DFT results

GGA-PBE gives CoNiGe2 (cobalt nickel germanide) (Pmn2_1) a DOS near EF (about ±0.2 eV) of 0.396 states/eV per atom.